HISS gives N on O's site with added F near the interface of amorphous SiO2 on amorphous InGaZnO4 (model 2) (6.4 Å into the amorphous InGaZnO4 from interface 1) (remark: one site in one model; includes a wider rearrangement of the stack; an unsure charge correction; not checked against measurements) a binding energy (positive if bound) relative to a free F atom (charge +3 before and after) of 3.32 eV and a binding energy (positive if bound) relative to a free F atom (Fermi level at mid-gap of amorphous InGaZnO4) of 2.23 eV.